First-principles data

InGaP2(001)/CaGe interface
functional: r2SCAN with HSE06 band edges
remark: this method failed its lab check
electron barrier: 0.35 eV
hole barrier: 1.39 eV

AlGaAs2(100) [zincblende (110)]/Sr3SiO(100)
functional: r2SCAN+rVV10
work of separation: 0.87 J/m²
shortest distance across: 2.51 Å
interface dipole: 2.14 eV

In0.5Al0.5As0.3125P0.6875/Al0.1875Ga0.8125As0.625P0.375 interface on a (001) GaAs substrate
functional: HSE06+SOC
electron barrier from the first layer into the second: 0.085 eV
hole barrier from the first layer into the second: -0.311 eV
computed first layer's gap: 2.046 eV
computed second layer's gap: 1.820 eV

monolayer arsenene on CoSi2(110)
functional: r2SCAN+rVV10 with HSE06 band edges
remark: the sheet didn't stay whole; this method failed a lab check: a barrier's change between two contacts, against spectra
electron barrier: 0.737 eV
hole barrier: 1.368 eV

amorphous-SiO2/mostly crystalline HfO2 interface with a layer of europium oxide
functional: DFT-r2SCAN
remark: a learned potential made the glass
threshold shift: -0.406 V
added thickness: 2.740 Å
energy per cation from its crystalline oxide: -0.156 eV

Hg0.5Mg0.5Se0.75Te0.25/ZnTe on GaSb(001)
functional: HSE06+SOC
electron barrier from the first layer into the second: 1.324 eV
hole barrier from the first layer into the second: -0.511 eV
computed first layer's gap: 1.146 eV
computed second layer's gap: 1.959 eV

Fm-3m InTe(100) on F-43m ZnSe(110)
functional: r2SCAN+rVV10
shortest distance across: 2.78 Å
interface dipole: -0.54 eV

InP covered by amorphous Al0.8Sc0.2O1.5
functional: dielectric-dependent PBE0
remark: a learned potential made the glass; this method failed its lab check
computed insulator gap: 6.982 eV

ZnTe(110)/cubic CdSe(110) heterojunction
functional: r2SCAN+rVV10
valence offset (film less substrate): 0.84 eV
experiment: the interface of ZnTe with CdSe: valence band offset 0.7 eV (ZnTe's edge is the higher, derived from conduction offset and gaps)

Al3Sc(111)/AlF3(11−20) (rhombohedral trifluoride structure) interface
functional: r2SCAN+rVV10
spacing: 2.05 Å

Nb2GaC(0001)/Ge2Sb2Te5(0001)
functional: r2SCAN+rVV10
shortest distance across: 2.71 Å
interface dipole: 0.01 eV

VGe2 on InAlAs2(110)
functional: DFT-r2SCAN
interface energy: 1.23 J/m²

rhombohedral InSe(0001)/NdNbO4(010) heterojunction
functional: r2SCAN+rVV10 with HSE06 band edges
remark: 4f levels left out
valence offset (film less substrate): 2.17 eV
conduction offset (film less substrate): -1.89 eV

LuTa/amorphous SiO2 interface
functional: DFT-r2SCAN
remark: a learned potential made the glass
effective work function: 3.347 eV
work function of the parted electrode: 2.941 eV
unrelaxed work of separation: 2.916 J/m²

Cmcm Ta3N5(001) on F-43m GaSb(110)
functional: r2SCAN+rVV10 with HSE06 band edges
valence offset (film less substrate): -1.79 eV
conduction offset (film less substrate): -0.17 eV

amorphous Er2Si2O7 on GaN
functional: dielectric-dependent PBE0
remark: a learned potential made the glass; 4f levels left out
computed insulator gap: 7.301 eV

Cm AlGa3N4(010) [wurtzite (11-20)] on Pna21 MgGeN2(010)
functional: r2SCAN+rVV10 with HSE06 band edges
valence offset (film less substrate): 0.47 eV
conduction offset (film less substrate): 0.04 eV

Cd3Al/amorphous ZrO2 interface
functional: DFT-r2SCAN
remark: a learned potential made the glass
work function of the parted electrode: 4.019 eV
unrelaxed work of separation: 1.152 J/m²

Ba3Sn/amorphous SiO2 interface
functional: DFT-r2SCAN
remark: a learned potential made the glass
effective work function: 2.670 eV
work function of the parted electrode: 2.282 eV

I-42m Zr3GeO8(001) on P21/m ZrS3(001)
functional: r2SCAN+rVV10
work of separation: 0.35 J/m²
shortest distance across: 3.15 Å

AlP(001)/Be interface
functional: DFT-r2SCAN
interface energy: 1.77 J/m²

Sr0.5Pb0.5Hf0.75Ge0.25O3/SrZrxSn1−xO3 (x = 0.25) interface on a (001) Sr0.5Pb0.5Hf0.75Ge0.25O3 substrate
functional: a dielectric-dependent hybrid+SOC
remark: this method failed a lab check: barrier for electrons
electron barrier from the first layer into the second: -0.036 eV

ZrCl2(0001)/tetragonal GeO2(100) heterojunction
functional: r2SCAN+rVV10 with HSE06 band edges
valence offset (film less substrate): 3.85 eV
conduction offset (film less substrate): 1.47 eV

GaAs(110)/KErS2(10-14) heterojunction
functional: r2SCAN+rVV10 with HSE06 band edges
remark: 4f levels left out
valence offset (film less substrate): 1.45 eV
conduction offset (film less substrate): -0.44 eV